{"formula": "HfW₂CrN₂", "sg": "P4mm, no. 99", "xc": "MACE-MPA-0 (machine-learned potential)", "formation energy [eV/atom]": -0.66}